{"formula": "Cu", "sg": "No. 225", "case": "N_i–P_Cu defect pair, 108-site supercell, pair separation 3.34 Å, 3 common host neighbors, N coordinated by 6 Cu", "xc": "PBEsol on rescaled r2SCAN geometries", "remark": "not checked against measurements; may not be converged with the k-mesh", "binding energy (positive if they attract) [eV]": -0.052}
{"formula": "Zn adatom on a free-standing 1T-PtSe₂ monolayer with a nearest-neighbour Se divacancy across the layer, one vacancy in the top and one in the bottom face", "xc": "HSE06+rVV10 on r2SCAN+rVV10 geometries", "remark": "the same calculation in r2SCAN+rVV10 missed its lab check", "binding energy (at its deepest site, against the free atom, positive if bound) [eV]": 2.21, "energy relative to the free atom (at the transition state for passing through) [eV]": -1.53, "energy relative to an adatom on the pristine sheet (at its deepest site) [eV]": -2.02, "energy relative to an adatom on the pristine sheet (at the transition state for passing through) [eV]": -1.34}
{"formula": "Al", "sg": "No. 225", "case": "Ti_Al + H_i defect complex, 108-site supercell, pair separation 3.42 Å, 2 common host neighbors, H coordinated by 4 Al", "xc": "RPBE on rescaled r2SCAN geometries", "remark": "not checked against measurements; takes r2SCAN's k-mesh correction, which is too large for this functional; may not be converged with the k-mesh", "binding energy (positive if they attract) [eV]": 0.017}
{"formula": "one Pt atom on defect-free freestanding single-layer 1H-WSe₂", "xc": "RPBE on r2SCAN+rVV10 geometries", "remark": "the same calculation in r2SCAN+rVV10 missed its lab check", "binding energy (at its deepest site, against the free atom, positive if bound) [eV]": 1.74, "energy relative to the free atom (at the transition state for passing through) [eV]": 1.31}
{"formula": "Cu on free-standing 1L h-BN with a V_B under +2% biaxial strain (tensile)", "xc": "r2SCAN+rVV10", "remark": "this method missed its lab check", "binding energy (at its deepest site, against the free atom, positive if bound) [eV]": 6.67, "energy relative to the free atom (at the transition state for passing through) [eV]": -6.01, "energy relative to bulk Cu (at its deepest site) [eV]": -2.53, "energy relative to bulk Cu (at the transition state for passing through) [eV]": -1.88, "energy relative to an adatom on the pristine sheet (at its deepest site) [eV]": -6.05, "energy relative to an adatom on the pristine sheet (at the transition state for passing through) [eV]": -5.39}
{"formula": "single Ti atom on unsupported 1H-phase MoS₂ monolayer with one substitutional O at an upper-face S site", "xc": "RPBE on r2SCAN+rVV10 geometries", "remark": "the same calculation in r2SCAN+rVV10 missed its lab check; a lower state that displaces an atom of the sheet isn't counted", "binding energy (at its deepest site, against the free atom, positive if bound) [eV]": 2.99, "energy relative to an adatom on the pristine sheet (at its deepest site) [eV]": -0.90}
{"formula": "one N atom on free-standing monolayer h-BN with a single N vacancy", "case": "the relaxed defect's two sides differ, and one is called the upper", "xc": "rev-vdW-DF2 on r2SCAN+rVV10 geometries", "remark": "barely checked against measurements", "binding energy (at its deepest site, against the free atom, positive if bound) [eV]": 12.70, "energy relative to ½ N2 (at its deepest site) [eV]": -7.58, "energy relative to an adatom on the pristine sheet (at its deepest site) [eV]": -12.18}
{"formula": "one Si atom on defective freestanding ML h-BN (single V_N)", "case": "the relaxed defect's two sides differ, and one is called the upper", "xc": "r2SCAN+rVV10", "remark": "barely checked against measurements", "binding energy (at its deepest site, against the free atom, positive if bound) [eV]": 4.92, "energy relative to an adatom on the pristine sheet (at its deepest site) [eV]": -4.18}